* amorphous Ga-Zn-O with Ga:Zn = 1:1, Zn atom (bonded to 4 O at 1.91 to 2.08 Å), quenched, defect-free, sample ID 1: HSE06 on r2SCAN geometries (remark: such values missed their lab check; a learned potential made the glass) quadrupole coupling C_Q of ⁶⁷Zn -26.2 MHz
* ordered Hf$_{0.5}$Zr$_{0.5}$O$_2$ (Pc, #7), vacancy–vacancy complex ($\mathrm{Va_{O}}$–$\mathrm{Va_{O}}$), polar orthorhombic phase, Hf and Zr in alternate (001) planes, charge +1, spin 1/2, on the O site with 1 Hf and 2 Zr at a mean 2.11 Å and the O site with 2 Hf and 2 Zr at a mean 2.19 Å, about C1 symmetry, nucleus: Zr with 5 O at 2.03 to 2.29 Å, 3.93 Å from the atom with the most spin: r2SCAN on HSE06 geometries (remark: the isotropic part lacks core polarization; in a test radical the isotropic part was over 25% off the all-electron value) axial ⁹¹Zr hyperfine coupling b (A∥ = a + 2b) -9.67 MHz
* F lattice diffusion in face-centred cubic Al: DFT-PBEsol (remark: the same calculation in r2SCAN missed its lab check) migration barrier of the pair of substitutional F and a vacancy on Al sites 0.84 eV, migration barrier of the interstitial F 0.49 eV
* the gas-phase abstraction TiBr4 + H → TiBr3 + HBr: CCSD(T)//ωB97X-D3(BJ) (remark: the same calculation in ωB97M-V missed its lab check on transition metals' reaction enthalpies) reaction enthalpy at 298 K -52.5 kJ/mol
* gas-phase dissociative electron attachment e⁻ + Se(OH)(OMe) → Se(OH)⁻ + OCH3: CCSD(T)//ωB97X-D3(BJ) (remark: not checked against measurements) thermochemical threshold energy at 0 K 0.73 eV
* gaseous IrO2H2, name: dihydridodioxoiridium: ωB97X-D3(BJ) zero-point energy 0.576 eV, lowest harmonic wavenumber 240 cm-1, highest harmonic wavenumber 2406 cm-1
* antipolar Pbca HfO$_2$ (100) slab in vacuum (6 cation layers), indices for (a, b, c) = (10.0, 5.2, 5.0) Å, 1 NH$_3$(ads) per 26 Å² on each side: r2SCAN+rVV10 (remark: not checked against measurements; sensitive to the arrangement of H; the k-mesh can miss a band edge) electron affinity (from the bulk band edge, mean of both faces) 0.92 eV
* reaction MoO(acac)2(OH)* → MoO2(acac)2* + H* on Mo(110), acac: acetylacetonate: optB88-vdW//rev-vdW-DF2 (remark: this method puts whole depositions too far uphill) reaction energy (each species adsorbed separately) -0.44 eV